Computed values

Compound & Symmetry & Case & Theory & Force from third-order IFCs as % of that from second-order IFCs at classical thermal displacements & Four-phonon share of heat-carrying phonon scattering in per cent & off-diagonal contribution to lattice thermal conductivity in percent \\
\hline
orthorhombic chromium antimony trisulfide & Pnma & T = 600 K & r2SCAN+rVV10 & 24 & 16 & 13 \\
orthorhombic AlPSe$_{4}$ & I222 & T = 300 K & r2SCAN+rVV10 & 16 & 19 & 4 \\
rhombohedral SnP$_{2}$Se$_{3}$S$_{3}$ & R3 & T = 600 K & r2SCAN+rVV10 & 23 & 14 & 7 \\
NaNdO2 & I41/amd & at 600 K & r2SCAN & 25 & 28 & 17 \\
monoclinic TiSi$_{2}$O$_{6}$ & C2/c & T = 600 K & r2SCAN & 18 & 19 & 15 \\
orthorhombic La$_{2}$OS$_{2}$ & Cmc2$_{1}$ & T = 300 K & r2SCAN & 15 & 8 & 9 \\
monoclinic SrGa$_{2}$Si$_{2}$O$_{8}$ & P2$_{1}$/c & T = 300 K & r2SCAN & 14 & 11 & 11 \\
rhombohedral Ag$_{3}$NSeO$_{3}$ & R3c & T = 300 K & r2SCAN & 20 & 26 & 28 \\
SrPt(BO3)2 & R-3 & at 300 K & r2SCAN & 13 & 6 & 2 \\
monoclinic MgSb$_{2}$Se$_{4}$ & C2/m & T = 600 K & r2SCAN+rVV10 & 27 & 11 & 15 \\
monoclinic Cu$_{2}$ZnSiSe$_{2}$S$_{2}$ & C2 & T = 300 K & r2SCAN & 20 & 11 & 2 \\
trigonal LaMnSbO$_{6}$ & P312 & T = 600 K & r2SCAN+U & 19 & 9 & 8 \\
orthorhombic Ca$_{3}$BiTe & Cmce & T = 600 K & r2SCAN+rVV10 & 27 & 9 & 27 \\
Ba2CuWO6 & I4/mmm & at 600 K & r2SCAN & 24 & 17 & 17 \\
orthorhombic TbRhO$_{3}$ & Pnma & T = 600 K & r2SCAN & 22 & 29 & 18 \\
Ba3Mn2S6 & I4/mmm & at 300 K & r2SCAN+rVV10 & 22 & 8 & 7 \\
YAlTe2 & Pm & at 600 K & r2SCAN+rVV10 & 25 & 14 & 5 \\
inverse trirutile Cr$_{2}$WO$_{6}$ & P4$_{2}$/mnm & T = 300 K & r2SCAN+U & 14 & 3 & 1 \\
hexagonal Al$_{5}$C$_{3}$N & P6$_{3}$/mmc & T = 300 K & r2SCAN & 12 & 4 & 4 \\
HfGeS4 & Cmc21 & at 300 K & r2SCAN+rVV10 & 16 & 5 & 1 \\
monoclinic Bi$_{2}$NiZrO$_{6}$ & P2$_{1}$/c & T = 300 K & r2SCAN+U & 16 & 29 & 37 \\
Bi2FePd3O8 & P-1 & at 300 K & r2SCAN+U & 15 & 7 & 6 \\
β-bismuth trifluoride & - & T = 300 K & r2SCAN & 18 & 13 & 32 \\
CeTi2O6 & C2/c & at 300 K & r2SCAN & 14 & 8 & 22 \\